We ran r2SCAN+rVV10//rev-vdW-DF2 on the surface reaction CCHCHCCCHO(ads) + O(ads) → CCHCHCCCO(ads) + OH(ads) on Mo(111) (remark: not checked against measurements) and found that its reaction energy at infinite separation of the adsorbed species is 0.29 eV.
We ran RPBE//rev-vdW-DF2 on the reaction SiCl$_2$N(CH$_3$)$_2$* → N(CH$_3$)$_2$* + SiCl$_2$* on Si-terminated PtSi(011) (axes b < a < c) (remark: not checked against measurements) and found that its reaction energy at infinite separation of the adsorbed species is -0.05 eV.
We ran r2SCAN+rVV10//rev-vdW-DF2 on the elementary step CH$_3$CH$_2$CH$_2$CH$_2$* → CH$_3$CH$_2$CH$_2$CH* + H* at the Al/Ir-terminated (110) surface of IrAl (remark: not checked against measurements) and found that its reaction energy at infinite separation of the adsorbed species is -0.09 eV.
When the reaction C3H9OSi* + H2O → C3H10OSi + OH* at a full inhibitor layer of (dimethylamino)trimethylsilane (bound by SiMe3(NMe2) + H* → SiC3H9* + C2H7N; 2.8 per nm²) on Cu$_2$O(100) with a bridging OH density of 5.6 nm⁻², as a model of the native oxide on Cu (1.43 nm² cell) is calculated with optB88-vdW//r2SCAN+rVV10 (remark: r2SCAN+rVV10 missed its lab check on layers' densities and losses), the reaction energy including product desorption, relative to the separated reactants is 0.42 eV.
When the reaction Ru(tmm)(CO)3 → Ru(tmm)(CO)2* + CO* (Ru(tmm)(CO)3 = tricarbonyl(trimethylenemethane)ruthenium) on bare Pt(111) (1.07 nm² cell) is calculated with optB88-vdW//r2SCAN+rVV10 (remark: not checked against measurements; its electronic state is in doubt), the reaction energy from the separated reactants to the adsorbed products, with the surface annealed is -3.24 eV.
We ran RPBE//rev-vdW-DF2 on the elementary step Mo(NH3)(CO)3* → Mo(CO)3* + NH3* on the Mo/N termination of β-Mo2N(001) (remark: this method puts whole depositions too far uphill; the program warned about an electronic state) and found that its reaction energy at infinite separation of the adsorbed species is 0.29 eV.
We ran r2SCAN+rVV10//rev-vdW-DF2 on the reaction cyclo[CH(CH2CH3)CH2CH2CH2CH2]* → cyclo[C(CH2CH3)CH2CH2CH2CH2]* + H* on Rh(111) (remark: not checked against measurements; the slab's lower magnetic state isn't used) and found that its reaction energy at infinite separation of the adsorbed species is 0.07 eV.
We ran r2SCAN+rVV10 on the etch step (*N)SiF3 + COF2(g) → *N(COF) + SiF4(g) (COF2 breaking the last Si-N back bond; once the site has reacted with 2 HF) on amorphous Si3N4 with 4.3 F and 4.3 NH per nm² (at the Si that starts bonded to F at 1.57, F at 1.58, F at 1.58 and N at 1.67 Å, whose 1.67 Å bond breaks, 1.16 nm² cell) (remark: not checked against measurements; its edge-sharing tetrahedra may be unusually reactive; one patch of a glass that a learned potential made; one site of one small amorphous model; the surface is metastable, as it has a lower form) and found that its energy of reaction for infinitely separated reactants and products is -0.93 eV, its E(adsorbed products) − E(separated reactants) is -1.36 eV and its desorption energy of the gas-phase product is 0.43 eV.